First-principles data

## TiTaNi₄ (P4/mmm)
DFT-r2SCAN results
formation enthalpy: -0.35 eV atom⁻¹